{"formula": "Cs1 F6 K1 Lu1 Na1", "sg": "I-4", "xc": "hybrid DFT (HSE06)", "remark": "doubtful: the cell and its end members may not have kept one structure", "energy of mixing ΔE_mix (reference states: K2NaLuF6 and Cs2NaLuF6, both in space group I4/m) [meV atom⁻¹]": 9.815}